crystal  space group  theory  formation enthalpy [eV/atom]
HfGa$_{2}$  No. 63  SevenNet-0 (machine-learned potential)  -0.41
PbZnS$_{2}$  No. 156  PET-MAD-S 1.6 (machine-learned potential)  -0.69